Simulation summary

formula & symmetry & system & theory & remark & result \\
\hline
TiTaC$_2$(10-10) & P-3m1, no. 164 & film 8.9 angstroms in thickness & DFT (LDA) & - & density of states within about 0.2 eV of the Fermi level 0.333 states/eV per atom \\
Ga$_3$Al$_2$P$_3$Sb$_2$(100) & Imm2, no. 44 & film 6.1 angstroms in thickness & DFT-r2SCAN & - & ionization potential 5.4 eV \\
CuSiF$_6$ & P-1, no. 2 & O$_\text{F}$ (site 1 of 3), 16.7% O-doped & DFT-HSE06 & - & lattice constant a 4.870 Å; lattice constant b 5.048 Å; lattice constant c 5.057 Å; mean distance from the doped site to its 2 nearest neighbours 1.821 Å; change in volume per atom 0.699 % \\
HfZr2TiSe8 & P3m1 & Te substituting for Se (site 7 of 8), 1 in 32 & vdW-DF3-opt2 & - & calculated gap between filled and empty levels 0.000 eV \\
TaW2MoP4 & P-6m2 & - & SOGGA & doubtful: it includes the strain energy of another functional's geometry & formation energy -0.7 eV/atom \\
Hf$_2$Pt$_2$InSb(110) & I-42d, no. 122 & film 4.5 angstroms in thickness & PET-OMat-S+D3(BJ) (machine-learned potential) & - & surface energy 1.9 J/m2 \\
AgIn$_5$Te$_8$ & P-42m, no. 111 & I$_\text{Te}$ (next to 1 Ag and 2 In), substituted fraction x = 1/16 & DFT-r2SCAN & - & substitution energy 0.3 eV \\
LaScPt2Ge2 & P-3m1 & - & DFT-r2SCAN & - & volume 20 Å³/atom \\
In2Ga4Te3Se3 & Cm & - & HSE06+D3(BJ) & - & calculated smallest direct gap 1.574 eV \\
Rh$_5$Ni$_4$(001) & I4/mmm, no. 139 & film 7.3 angstroms in thickness & DFT-PBEsol & - & density of states within about 0.2 eV of the Fermi level 1.956 states/eV per atom; spin polarisation near the Fermi level -10.77 %; largest spin moment on one atom 0.507 μB \\
CeCoGeH & - & (100) film, ~10 Å thick & DFT-PBEsol & - & lattice constant a 3.962 Å; lattice constant b 7.200 Å; height between the outermost atoms 8.161 Å \\
DyAl$_3$(111) & Pm-3m, no. 221 & film 9.7 angstroms in thickness & DFT-r2SCAN & - & surface energy 1.3 J/m2 \\
ScPtAl & Pnma & neutral Al interstitial, 24-atom cell, from the pure elements & DFT (LDA) & doubtful: it includes the strain energy of another functional's geometry & formation energy 1.3 eV \\
Hf$_2$Al & I4/mcm, no. 140 & - & DFT-HSE06 & - & calculated band gap 0.0 eV \\
RbAu$_3$Si(11-20) & R3m, no. 160 & film 6.8 angstroms in thickness & DFT-r2SCAN & - & ionization potential 3.7 eV \\
IrSn$_2$ & Fm-3m, no. 225 & Nb$_\text{Sn}$, substituted fraction x = 1/16 & DFT-r2SCAN & - & lattice constant a 6.348 Å; mean distance from the doped site to its 4 nearest neighbours 2.632 Å; change in volume per atom -0.621 % \\
Co3N & P6322 & C substituting for N, 1 in 6 & DFT-PBEsol & - & density of states within about 0.4 eV of the Fermi level 1.254 states/eV per atom; spin polarisation near the Fermi level -43.21 %; net spin moment of the cell 14.82 μB; largest spin moment on one atom 0.880 μB \\
PtTa$_2$S$_2$Se$_4$ & - & P$_\text{Se}$ (3-fold site) in a sheet, 8.33% P-doped & DFT-PBEsol & - & density of states within about 0.4 eV of the Fermi level 0.228 states/eV per atom \\
AgGa7 & Fm-3m & - & DFT-r2SCAN & doubtful & density of states within about 0.4 eV of the Fermi level 0.369 states/eV per atom \\
InGaS$_2$Se & Cmc2$_1$, no. 36 & - & SCAN+rVV10 & - & hole mass (harmonic mean over directions) 0.902 m_e \\
potassium tetrachloroaurate & P2_1/c & Co_Au center (site 1 of 2), 1 in 4 & DFT-PBEsol & - & net spin moment of the cell 2 μB; largest spin moment on one atom 1.612 μB \\
CoPt$_2$Si$_3$ & P2$_1$/m, no. 11 & - & HSEsol & - & calculated band gap 0.0 eV \\
fcc Cu & - & Bi$_\text{Cu}$, substituted fraction x = 1/27 & DFT-HSE06 & doubtful & density of states within about 0.4 eV of the Fermi level 0.258 states/eV per atom \\
Ca$_5$Ge$_3$H & I4/mcm, no. 140 & neutral V$_\text{H}$, 36-atom supercell & DFT-PBEsol & doubtful: it relaxed to a cell whose proportions differ from the given one's by over 8% & density of states within about 0.4 eV of the Fermi level 0.486 states/eV per atom \\
Zn2In3 & - & (100) film, about 11 Å thick, with Al for the outermost In & DFT-PBEsol & doubtful & density of states within about 0.2 eV of the Fermi level 0.489 states/eV per atom \\
Mn$_7$InN$_2$ & P4/mmm, no. 123 & neutral V$_\text{N}$, 40-atom supercell & DFT-r2SCAN & - & mean outward shift of the defect site's first shell of neighbours -0.033 Å; largest shift of a host atom 0.060 Å \\
Cs$_2$Ni$_3$S$_4$(110) & Fmmm, no. 69 & film 7.6 angstroms in thickness & r2SCAN+rVV10 & - & largest spin moment on one atom 0.681 μB \\
UB2O6 & - & neutral O vacancy (next to 1 U) in a sheet, 27-atom cell & PBEsol+SOC & doubtful: the moment doesn't fit the electron count, so bands are partly filled on this k-mesh & net spin moment of the cell 1.411 μB; largest spin moment on one atom 1.165 μB; largest orbital moment on one atom, in size 1.375 μB \\
Y$_3$Pt$_2$Zn$_9$ & C2/m, no. 12 & neutral Pt$_\text{Zn}$ (5-fold site), relative to the pure elements, supercell of 28 atoms & DFT-HSE06 & doubtful: it includes the strain energy of another functional's geometry & formation energy -1.3 eV \\
RbMoTeO$_6$ & P312, no. 149 & - & TM & - & density of states within about 0.2 eV of the Fermi level 0.218 states/eV per atom \\
Ca3Ni2Ga3 & C2/m & (010) surface, 6.1 Å film & DFT-r2SCAN & - & work function 3.6 eV \\
Y$_3$Pd$_2$Zn(10-10) & P-3m1, no. 164 & film 12.8 angstroms in thickness & DFT-r2SCAN & - & work function 3.2 eV \\